DFT results

## anticotunnite Li2S, neutral Li vacancy (V_Li) (4-fold site), 48 atoms per supercell
DFT-PBEsol results
calculated widest gap near the Fermi level: 3.801 eV
calculated gap between filled and empty levels: 0.000 eV

## GaVO4 in No. 30, substitutional Si impurity at the Ga site (Si_Ga), with 25% silicon
DFT-r2SCAN results
calculated widest gap near the Fermi level: 1.434 eV
calculated gap between filled and empty levels: 0.475 eV

## H3CuZnO3Cl in No. 11, neutral H interstitial (H_i), 36 atoms per supercell
Hartree-Fock results
remark: doubtful
calculated widest gap near the Fermi level: 11.31 eV

## K2NaCuF6 in Fm-3m
GAM results
calculated widest gap near the Fermi level: 5.239 eV
calculated gap between filled and empty levels: 0.969 eV